{"compound": "Ga7AlO12", "space_group": "P-1", "system": "calculated at 300 K", "method": "r2SCAN", "lattice thermal conductivity [W/(m K)]": 13, "isotopically pure lattice thermal conductivity [W/(m K)]": 13, "lattice thermal conductivity in 100 nm grains [W/(m K)]": 6.9, "lattice thermal diffusivity [mm²/s]": 4.6, "isochoric heat capacity [MJ/(m³ K)]": 2.89, "heat capacity weighted anharmonic linewidth percent of frequency": 1.3}